First-principles data

Task: estimate the r²SCAN result for Co5FeTi4 (P4/mmm).
Answer: permittivity at 633 nm (ε1) 12 and permittivity at 633 nm (ε2) 25

Task: estimate the r2SCAN+rVV10 result for Co2SeS3 (P-3m1).
Answer: unscreened plasma energy of free electrons 3.74 eV, least unscreened plasma energy over polarisations 2.93 eV, lowest plasmon 22.67 eV, sunlight absorbed by an opaque piece 46 %, daylight through a 10 nm film 28 % and width of hyperbolic range 0.00 eV

Q: What does r²SCAN give for In2Zn2Au4Sr3 (P-3m1)?
A: The colour CIELAB (L*) is 80, the colour CIELAB (a*) is 4, the colour CIELAB (b*) is 4 and the colour CIELAB (C*) is 5.

Q: What does r²SCAN give for Nd3GaO6 (Cmc21)?
A: The electrons per atom (filled shells, Nd 5d) is 1.2, the band centre from the valence band top (filled shells, Nd 5d) is -2.05 eV, the electrons per atom (filled shells, Ga 4s) is 0.6, the band centre from the valence band top (filled shells, Ga 4s) is -5.14 eV, the electrons per atom (filled shells, Ga 4p) is 0.8 and the band centre from the valence band top (filled shells, Ga 4p) is -2.80 eV.

Q: What does r²SCAN give for Sn4Mg4La3 (Immm)?
A: The mean Bader basin volume (La) is 26.1 Å³, the mean Bader basin volume (Mg) is 8.4 Å³ and the mean Bader basin volume (Sn) is 48.3 Å³.

Task: estimate the HSE result for RbUOBr4 (C2/m).
Answer: calculated band gap 3.19 eV

Q: What does r2SCAN+rVV10 give for C5H4NI (Fdd2)?
A: The electrons per atom (filled shells, C 2p) is 2.8, the band centre from the valence band top (filled shells, C 2p) is -4.50 eV, the electrons per atom (filled shells, H 1s) is 0.7, the band centre from the valence band top (filled shells, H 1s) is -5.63 eV, the electrons per atom (filled shells, N 2p) is 3.6 and the band centre from the valence band top (filled shells, N 2p) is -3.34 eV.

Q: What does r2SCAN+rVV10 give for Lu2O2ICl (C2/m)?
A: The calculated least direct gap is 4.62 eV and the calculated band gap with spin-orbit coupling is 4.30 eV.

Task: estimate the r2SCAN+rVV10 result for C14H13AuClN3 (P-1).
Answer: calculated least direct gap with spin-orbit coupling 3.16 eV

Task: estimate the r²SCAN result for La2Mg4IrAu (Amm2).
Answer: permittivity at 633 nm (ε1) -2.9 and permittivity at 633 nm (ε2) 22

Q: What does r²SCAN give for CaMgAu2 (R-3m)?
A: The resistivity times mean free path along worst axis is 18.2 ×10⁻¹⁶ Ω m².

Task: estimate the r2SCAN+U shifted to the HSE06 gap result for Fe3PuB4O12 (C2).
Answer: calculated onset above band gap 0.01 eV, onset of direct absorption at 10 per μm 2.63 eV, direct absorption at 589 nm 0.00 per μm and efficiency of an ideal solar cell 0.5 μm thick by direct absorption 14.5 %

Q: What does r²SCAN give for Ag12Au3In (P4/mmm)?
A: The volume is 17.6 Å³/atom.

Task: estimate the r2SCAN shifted to the HSE06 gap result for TaCeLaN4 (Cmcm).
Answer: refractive index at 589 nm (along a) 3.49, refractive index at 589 nm (along b) 4.20 and refractive index at 589 nm (along c) 3.49

Task: estimate the HSE result for Sr4N2AtBr (R-3m).
Answer: calculated least direct gap 2.76 eV, calculated band gap with spin-orbit coupling 1.94 eV and calculated least direct gap with spin-orbit coupling 1.94 eV

Q: What does r2SCAN+rVV10 give for Rb2TeS (Pnma)?
A: The formation energy is -1.08 eV/atom.

Q: What does r²SCAN give for GaTi5Ge3 (P63/mcm)?
A: The states at the Fermi level is 0.60 per eV per atom.

Q: What does r²SCAN give for Y3NCl6 (P-1)?
A: The electron effective mass is 3.90 m_e.

Q: What does r²SCAN give for Pd3SrSi (P4/nmm)?
A: The permittivity at 633 nm (ε1) is -3.1 and the permittivity at 633 nm (ε2) is 20.

Task: estimate the r2SCAN+rVV10 result for C6H21BN3P (Cc).
Answer: mean Bader charge (C) 0.33 e, mean Bader charge (H) -0.06 e, mean Bader charge (B) 1.72 e, mean Bader charge (P) 2.22 e and mean Bader charge (N) -1.55 e

Task: estimate the r²SCAN result for UTlTeO6 (Imma).
Answer: calculated band gap 0.82 eV

Q: What does r²SCAN give for the 193Ir Mössbauer spectrum of AlIr2Sc4 (R-3m)?
A: The isomer shift against Ir metal (Ir) is 2.17 mm/s.

Q: What does r²SCAN give for spinel In2HgS4?
A: The electron density of states mass is 0.093 m_e, the effective density of conduction states at 300 K is 7.2e+17 per cm³, the distance to the next conduction band is 0.74 eV, the hole mass is 1.2 m_e, the hole density of states mass is 7.2 m_e and the effective density of valence states at 300 K is 4.8e+20 per cm³.

Q: What does r²SCAN give for Tm3Cu4Si4 (Immm)?
A: The permittivity at 633 nm (ε1) is 7.2 and the permittivity at 633 nm (ε2) is 21.